crystal & space group & method & result \\
\hline
C14 Laves phase HoTc2 & - & DFT-r2SCAN & electrons per atom (filled shells, Ho 5d) 2.2; band centre from the Fermi level (filled shells, Ho 5d) -2.12 eV; electrons per atom (filled shells, Tc 4d) 6.1; band centre from the Fermi level (filled shells, Tc 4d) -2.42 eV \\
Li5BrCl4 & C2/m, monoclinic & DFT-r2SCAN & mean Bader basin volume (Li) 3.7 Å³; mean Bader basin volume (Br) 34.5 Å³; mean Bader basin volume (Cl) 30.5 Å³ \\